Calculated properties

Within rev-vdW-DF2, trigonal BaSc3Al8 (P3m1, #156) (remark: doubtful: it includes the strain energy of another functional's geometry) is found to have a ΔHf of -0.35 eV atom⁻¹.
Within HSE12s, orthorhombic IrRh2 (Immm, #71) is found to have a computed Eg of 0.00 eV.
triclinic BeAl2TeSe3 (P1, #1) was studied in PBEsol, where its polycrystalline transverse sound velocity equals 2.555 km s⁻¹ and its Debye temperature from elastic constants equals 294.9 K.
Within r2SCAN, cubic NaPbIrH6 (F-43m, #216) is found to have an effective mass of electrons of 0.49 m0.
trigonal AcCuTeO6 (P312, #149) (+1.2% [11-20]/[0001] shear strain) was studied in PBEsol+SOC, where its total magnetic moment per atom equals 0.22 μB/atom.
Within r2SCAN, Mg2ZnCd3Se2Te4 (C2) is found to have an average distance from Zn to its 4 nearest neighbors of 2.654 angstrom and an average distance from Cd to its 4 nearest neighbors of 2.776 angstrom.
CdI2-type VTe2 (+4.5% [1-100]/[11-20] shear strain) was studied in rVV10 (remark: without LO-TO splitting), where its highest phonon wavenumber at q = 0 (without LO–TO splitting) equals 249 cm^-1.
tetragonal B3N2P (I-4m2, #119) (under uniaxial strain of +1.5% in the [100] direction) was studied in PET-OMat-S (machine-learned potential), where its softest optical mode frequency at q = 0 (negative if unstable) equals 313.1 cm^-1, its mean κ_lat (T = 300 K) equals 129.8 W/mK, its κL perpendicular to c at room temperature equals 149.2 W/mK, its lattice thermal conductivity parallel to c (300 K) equals 91.04 W/mK and its mean κ_lat of the monoisotopic crystal at room temperature equals 141.1 W/mK.